Relaxed structures from a DFT study of Cu on Ga's site near the interface of amorphous Al2O3 on amorphous InGa3Zn2O8

They can include metastable forms and reference structures, such as a clean host or a free molecule. Learned potentials proposed many of the starting structures, and made any amorphous part.

A periodic cell (Al104CuGa59In20O316Zn40, charge -1, net moment 1 μB), relaxed in HSE06:
540
Lattice="11 11 0 -11 11 0 0 0 25.3497" pbc="T T T"
Ga -2.635 3.938 0.223
O -3.139 9.359 0.221
O 7.863 9.359 0.223
Ga -2.627 14.936 0.215
O 0.274 9.897 0.27
O 0.275 20.899 0.275
In 2.528 3.897 0.399
In 2.526 14.894 0.396
O -5.392 7.19 0.709
O 5.618 7.19 0.721
Zn -3.468 11.304 0.694
Zn 7.528 11.301 0.699
Zn -7.411 11.683 0.67
Zn 3.584 11.682 0.67
Ga -1.422 9.082 0.922
Ga -5.46 16.24 0.943
Ga 5.537 16.238 0.946
Ga -1.42 20.081 0.922
Ga 3.431 7.332 0.986
Ga 3.435 18.33 0.979
O -2.062 5.492 1.15
O 3.682 5.465 1.116
O -2.055 16.488 1.141
O 3.681 16.462 1.114
In -0.032 6.19 1.235
O 1.504 7.714 1.175
O -5.216 14.185 1.194
O 5.782 14.183 1.195
In -0.026 17.186 1.234
O 1.509 18.714 1.172
O -2.025 2.861 1.6
O -2.016 13.855 1.588
Zn -0.067 13.879 1.648
O 0.333 0.992 1.735
Zn -0.076 2.879 1.659
O -7.725 10.125 1.743
O 3.273 10.126 1.748
O 0.335 11.99 1.726
O -8.036 13.306 1.669
O 2.963 13.306 1.671
Zn -9.567 9.689 1.886
Zn 1.43 9.697 1.884
O -2.026 10.54 2.137
O 8.973 10.536 2.142
O -4.722 11.353 2.188
O 6.277 11.351 2.194
O 0.729 4.486 2.341
O -1.131 7.799 2.325
O 0.736 15.481 2.341
O -1.131 18.794 2.319
Ga -4.959 13.098 2.611
Ga 6.042 13.096 2.613
O -7.078 7.817 2.746
O -5.02 5.515 2.781
Zn -2.702 6.413 2.777
O 3.921 7.819 2.751
O -5.021 16.514 2.782
Zn -2.704 17.408 2.766
O -3.76 8.003 3.096
O 7.242 7.997 3.111
Ga -0.719 11.389 3.128
Ga 10.28 11.381 3.133
Zn -2.323 3.67 3.284
Ga -5.396 7.293 3.312
Ga 5.603 7.291 3.315
Zn -2.307 14.658 3.275
Ga -7.16 9.883 3.454
Ga 3.838 9.884 3.46
In -3.719 10.009 3.469
In 7.279 10.005 3.475
Ga -8.181 13.022 3.453
Ga 2.822 13.025 3.456
O 0.368 9.846 3.588
O 0.368 20.837 3.587
O 0.943 6.74 3.89
O -3.722 13.443 3.931
O 7.277 13.441 3.938
O -6.353 13.541 3.852
O 4.65 13.543 3.856
Zn -6.234 15.578 3.904
Zn 4.769 15.579 3.907
O 0.944 17.732 3.879
Ga -0.296 8.09 3.96
Ga -0.298 19.078 3.955
Ga 1.252 4.829 4.073
O -8.145 11.361 4.135
O 2.857 11.364 4.139
Ga 1.256 15.822 4.078
O -1.004 1.831 4.284
O -2.321 5.237 4.311
Zn 2.798 7.143 4.302
O -1.002 12.839 4.277
O -2.317 16.229 4.295
Zn 2.796 18.139 4.294
O -5.589 9.753 4.378
O 5.409 9.752 4.386
O 1.752 2.963 4.567
O 1.758 13.962 4.574
O 3.092 5.213 4.655
O 3.097 16.215 4.661
O -2.382 10.671 4.945
O -8.05 8.922 5.007
O 2.946 8.926 5.015
O 8.614 10.668 4.953
O -5.874 7.218 5.138
O 5.114 7.215 5.142
Zn -9.411 10.338 5.119
Zn 1.588 10.348 5.124
Ga -2.706 12.512 5.207
Ga 8.296 12.511 5.215
O -0.989 8.023 5.627
Ga -5.533 13.451 5.56
Ga 5.47 13.454 5.565
O -5.108 15.257 5.614
O 5.898 15.259 5.618
O -0.992 19.01 5.618
O 0.51 4.703 5.81
O 0.516 15.699 5.819
Zn -0.312 2.914 5.864
Zn -0.314 13.913 5.879
Ga -6.394 8.848 5.959
Ga 4.601 8.848 5.969
O -4.372 12.149 6.104
O 6.629 12.152 6.112
In -3.203 4.976 6.22
In -3.208 15.969 6.196
Zn 4.789 5.862 6.419
Zn 4.796 16.862 6.409
O -2.255 2.849 6.5
In 2.427 3.866 6.51
O -2.26 13.844 6.492
In 2.426 14.862 6.526
Zn -0.261 6.344 6.581
Zn -0.267 17.339 6.597
In -1.887 9.579 6.708
In 9.098 9.557 6.705
O 0.559 10.298 6.7
O -6.965 13.446 6.731
O 4.039 13.449 6.74
O 0.569 21.293 6.699
O -6.468 10.438 6.975
O 4.525 10.442 6.985
O -3.91 9.179 7.224
O 7.073 9.173 7.221
O 0.953 2.484 7.44
Ga -4.703 10.818 7.382
Ga 6.293 10.817 7.384
O -1.813 5.72 7.471
O 1.32 7.076 7.463
O 0.95 13.473 7.455
O -1.822 16.686 7.453
O 1.332 18.069 7.454
O -4.697 6.021 7.643
O 3.599 5.093 7.727
O 3.619 16.094 7.729
O -4.709 17.004 7.653
O -6.784 8.047 7.77
O 4.21 8.047 7.778
Ga 0.849 8.759 7.793
Zn -9.529 11.602 7.778
Zn 1.476 11.592 7.802
Ga 0.839 19.749 7.788
O -2.141 11.261 8.092
O 8.861 11.257 8.088
Ga -6.568 12.925 8.442
O -0.912 19.786 8.432
O -0.894 8.85 8.485
Ga 4.439 12.929 8.451
In -2.958 13.223 8.487
In 8.039 13.215 8.496
Zn 2.854 6.692 8.714
Ga -7.15 9.785 8.651
Ga 3.856 9.787 8.664
O -4.881 12.177 8.69
O 6.121 12.169 8.697
Zn 2.871 17.707 8.688
In -4.827 7.83 8.773
In 6.165 7.819 8.78
O -8.972 9.521 8.911
O 2.029 9.556 8.901
O -7.855 11.73 8.869
O 3.152 11.746 8.896
Ga 5.448 15.84 8.941
O -3.877 3.999 9.034
Ga -5.559 15.836 8.957
O -3.89 14.989 9.071
Ga 0.371 2.761 9.211
Zn -2.218 5.127 9.242
Ga 0.367 13.754 9.232
Zn -2.261 16.171 9.246
O -1.349 3.226 9.536
O -1.359 14.218 9.525
O -5.524 9.714 9.603
O 5.481 9.706 9.617
O -6.53 14.303 9.644
O 4.492 14.311 9.648
O 0.271 0.895 9.675
O 0.261 11.879 9.703
Ga -1.4 10.941 9.794
Ga 9.6 10.985 9.793
O 1.626 14.962 9.831
O 1.596 3.968 9.855
Ga -1.512 7.918 9.938
O -3.221 18.26 9.934
Ga -1.523 18.925 9.94
O -6.123 6.302 9.965
O 4.833 6.3 9.968
O -3.234 7.34 9.98
O -0.907 17.25 10.318
O -0.976 6.236 10.4
Zn -9.067 11.055 10.365
Zn 1.944 11.08 10.393
O 2.017 6.94 10.591
Zn -4.712 11.247 10.561
Zn 6.288 11.249 10.577
O -2.784 12.002 10.569
O 8.218 12.041 10.563
O 2.14 17.919 10.627
Ga 3.069 3.352 10.833
Ga 3.094 14.357 10.838
O -1.139 20.516 10.928
O -1.206 9.483 11.002
In 0.744 16.425 11.149
In 0.709 5.411 11.212
O -8.001 9.807 11.332
O 2.979 9.801 11.343
O -8.554 12.746 11.511
O 2.445 12.774 11.536
In -1.833 2.613 11.695
In -1.851 13.58 11.67
Zn -3.145 6.31 11.752
Ga 4.52 6.314 11.803
Zn -3.134 17.324 11.806
Ga 4.455 17.362 11.768
Ga 2.21 8.262 11.88
Ga 2.223 19.287 11.9
O 3.56 4.65 12.048
O -0.005 14.534 11.969
O -0.022 3.578 12.076
O -5.665 12.008 12.079
O 5.31 12.042 12.056
O 3.588 15.664 12.054
O -2.822 4.444 12.153
O -2.754 15.432 12.158
O -4.909 6.91 12.42
O 6.117 6.711 12.528
Zn -7.309 11.144 12.545
Zn 3.719 11.11 12.559
O -0.679 1.078 12.794
Ga 1.093 1.536 12.81
O -0.671 12.1 12.846
Ga 1.113 12.558 12.845
O -2.455 18.901 12.788
Ga -1.125 20.119 12.791
O 3.519 7.457 12.941
Ga -1.126 9.098 12.859
O -2.486 7.843 12.976
O 0.65 8.337 13
O 3.518 18.47 12.979
O 0.663 19.33 12.981
O 0.677 5.664 13.314
O 0.628 16.639 13.261
Cu 6.692 8.336 13.449
Ga -4.791 12.838 13.428
O -9.009 11.059 13.528
O 2.014 11.087 13.541
Ga 6.243 12.726 13.458
Ga -4.245 8.24 13.555
O -2.95 13.086 13.629
O 8.078 13.089 13.641
O -4.986 14.644 13.684
O 6.025 14.574 13.707
Al 0.066 15.05 13.68
Al -3.18 4.063 13.844
Al 0.156 4.079 13.844
O -4.419 10.033 13.807
O 6.637 10.22 13.802
Zn -6.859 15.123 13.779
Al -3.164 15.083 13.839
Zn 4.187 15.115 13.778
O 1.379 2.809 14.042
O 1.306 13.87 14.085
Al 0.716 18.051 14.249
Al 0.747 7.083 14.292
O -1.27 10.029 14.441
O 9.751 10.044 14.38
O -1.456 4.047 14.603
Ga -1.535 11.95 14.594
Ga 9.459 11.947 14.57
O -1.432 15.012 14.597
O -3.495 5.593 14.806
Al -7.245 7.492 14.823
Al 3.808 7.51 14.777
O -3.467 16.587 14.813
O 4.216 5.696 15.003
O 4.238 16.704 15.018
O -5.203 7.617 15.105
O 5.721 7.638 15.129
O -7.618 9.291 15.098
O 3.409 9.302 15.095
O -5.46 12.358 15.139
Al -8.975 10.473 15.166
Al 2.058 10.48 15.171
O 5.564 12.372 15.198
O 2.105 17.772 15.245
O 2.145 6.838 15.274
O -0.636 7.292 15.332
Al -4.496 10.844 15.341
O -0.665 18.289 15.28
Al 6.536 10.86 15.384
O 3.327 3.433 15.527
O 3.331 14.434 15.512
Al -5.102 5.802 15.648
Al -5.1 16.828 15.588
Al -2.197 6.49 15.717
Al -2.223 17.515 15.748
Al 1.521 2.53 15.821
Al -1.034 20.008 15.844
O -0.42 1.925 15.869
O 0.866 4.312 15.891
Al 2.578 5.155 15.862
Al -1.014 9.001 15.947
O -2.902 11.373 15.928
O -0.426 12.906 15.903
Al 1.486 13.523 15.857
Al 2.588 16.123 15.882
O 0.716 9.664 16.042
O 8.149 11.362 15.963
O -2.694 8.213 16.088
O -8.678 11.96 16.055
O 2.33 11.975 16.054
O 0.892 15.284 16.133
O -2.68 19.244 16.111
O 0.679 20.664 16.053
Al -6.162 13.715 16.18
Al 4.837 13.712 16.187
Al -1.126 3.578 16.38
Al -1.107 14.582 16.395
O -5.23 9.803 16.532
O 5.863 15.144 16.508
O -5.141 15.15 16.478
O 5.777 9.821 16.555
Al -4.363 8.22 16.743
Al 6.621 8.223 16.71
Al 4.117 9.344 16.738
Al -6.897 9.356 16.734
O -1.942 5.199 16.939
O -2.831 13.89 16.944
O -1.923 16.196 16.933
O -2.823 2.888 16.966
O -6.892 7.645 17.004
O 4.12 7.656 17.088
O -4.25 6.386 17.19
O -4.211 17.383 17.151
Al -3.607 15.449 17.334
Al -3.607 4.435 17.365
Al -2.935 12.234 17.48
Al 8.081 12.23 17.5
O 2.658 5.316 17.613
O -8.056 10.196 17.636
O 2.957 10.208 17.628
O 2.716 16.318 17.624
O -6.601 12.951 17.668
O 4.396 12.969 17.686
O 1.642 2.583 17.776
Al 1.21 9.631 17.771
O 1.636 13.535 17.816
Al 1.18 20.625 17.792
Al -8.231 12.028 17.914
Al 2.779 12.035 17.921
O -0.729 9.125 18.102
O -0.574 3.49 18.198
Al 2.938 6.984 18.17
O 1.48 7.971 18.249
O -0.599 14.472 18.222
Al 1.258 15.357 18.227
Al 2.956 17.985 18.156
O 1.499 18.96 18.236
O -0.682 20.134 18.205
Al 1.281 4.353 18.331
O -4.363 11.632 18.332
O 6.643 11.639 18.341
Al 0.034 1.825 18.541
O -4.062 8.548 18.47
O 6.931 8.542 18.453
O -1.541 11.834 18.492
O 9.471 11.844 18.519
O 0.216 5.747 18.601
O -9.997 11.236 18.591
O 0.98 11.201 18.604
Al 0.027 12.816 18.557
O 0.214 16.751 18.596
Al -3.654 6.847 18.935
Al -3.655 17.848 18.913
Al -1.439 5.076 18.954
Al -0.158 7.452 18.961
Al -1.437 16.072 18.951
Al -0.157 18.455 18.968
O -3.393 4.793 19.087
O -1.911 6.879 19.096
O -3.402 15.789 19.068
O -1.914 17.872 19.091
Al -5.766 12.56 19.211
Al 5.235 12.564 19.219
Al -1.439 10.264 19.34
Al -4.523 10.077 19.385
Al 6.478 10.069 19.362
Al 9.557 10.27 19.373
O -6.179 9.369 19.65
O 4.831 9.365 19.668
O -7.499 11.936 19.668
O 3.501 11.931 19.672
O 3.542 6.809 19.799
O 3.569 17.818 19.784
O 1.963 15.263 20.034
O 1.974 4.262 20.071
O 6.054 6.45 20.076
O -4.936 6.453 20.101
O -4.949 13.924 20.133
O 6.061 13.924 20.137
O -2.935 10.087 20.22
O 8.05 10.074 20.227
O 0.578 1.916 20.256
O 0.566 12.891 20.272
Al 1.081 11.147 20.484
Al -9.922 11.169 20.485
Al -4.752 15.713 20.505
Al 6.24 15.711 20.523
Al -5.998 7.844 20.635
Al 5.006 7.837 20.639
O 2.204 9.744 20.603
O -8.815 9.752 20.593
O -5.175 11.477 20.624
O 5.819 11.477 20.629
O -1.125 4.709 20.68
O 0.282 7.503 20.682
Al -7.137 10.47 20.673
Al 3.878 10.476 20.68
O -1.13 15.712 20.68
O 0.277 18.507 20.689
Al 3.031 5.502 20.831
O -0.466 10.32 20.777
Al 3.026 16.493 20.79
O -0.475 21.367 20.804
Al 1.403 3.05 21.247
Al 1.406 14.058 21.214
O 4.461 4.611 21.395
O 4.454 15.604 21.381
Al 0.134 5.836 21.531
Al 1.825 8.149 21.534
Al -4.335 12.835 21.475
Al 6.665 12.831 21.48
Al 0.142 16.83 21.523
Al 1.818 19.154 21.53
O -4.658 8.605 21.608
O 6.343 8.571 21.636
O 1.887 6.252 21.937
O -7.317 8.226 21.881
O 3.686 8.201 21.891
Al -3.295 9.581 21.882
Al 7.697 9.568 21.89
O 1.902 17.257 21.912
O -3.727 4.882 22.035
O -2.662 13.354 21.975
O 8.34 13.351 21.984
O -3.728 15.889 22.026
Al -2.038 4.224 22.149
Al -2.042 15.226 22.141
O 2.771 13.45 22.24
O -9.894 11.415 22.282
O 1.099 11.386 22.282
O -8.223 13.46 22.256
O 0.5 3.987 22.398
O 0.52 14.996 22.384
O -6.991 10.944 22.476
O 4.008 10.939 22.485
Al -0.282 10.172 22.589
Al 4.217 14.388 22.647
Al -0.28 21.188 22.6
O -1.814 9.059 22.716
Al -6.772 14.394 22.656
O -1.811 20.061 22.719
O -1.13 6.04 22.766
O -5.287 13.456 22.844
O 5.709 13.456 22.844
O -1.117 17.037 22.77
O -3.798 11.1 22.851
O 7.198 11.094 22.856
O 0.902 8.82 23.038
Al -8.423 11.834 23.043
Al 2.569 11.828 23.035
O 0.907 19.837 23.039
Al -4.349 5.775 23.439
O -5.914 6.41 23.424
Al -4.346 16.775 23.438
O 5.085 6.401 23.453
Al -1.673 7.479 23.543
Al -6.708 7.928 23.476
Al 4.298 7.923 23.487
Al -5.529 10.815 23.51
Al 5.467 10.812 23.519
Al -2.475 12.362 23.457
Al 8.521 12.353 23.463
Al -1.666 18.478 23.54
O -1.679 3.787 23.947
O -0.973 11.479 23.869
O 10.029 11.482 23.877
O -1.673 14.777 23.934
O -3.342 7.115 24.032
O -3.336 18.112 24.033
Al 0.086 3.974 24.069
O -5.54 9.157 24.141
Al 0.093 14.977 24.052
O 5.46 9.155 24.152
O -6.888 14.485 24.415
O 4.106 14.482 24.408
O 2.964 8.031 24.64
O 2.963 19.029 24.633
O -8.846 11.563 24.695
O 2.153 11.562 24.69
O -4.308 4.592 24.829
Al 1.127 8.391 24.778
Al -5.231 13.593 24.764
Al 5.763 13.592 24.763
O -4.301 15.589 24.825
Al 1.128 19.395 24.777
O -5.826 11.864 24.896
O 5.173 11.864 24.903
O -3.416 12.909 24.862
O 7.582 12.907 24.866
O 0.969 5.154 25.014
O -0.663 7.706 24.987
O 0.97 16.153 25.01
O -0.657 18.709 24.984
O 0.56 2.6 25.07
Al -4.352 8.194 25.051
Al 6.653 8.19 25.054
O 0.563 13.6 25.057
Al 0.442 0.757 25.22
Al 0.439 11.755 25.209
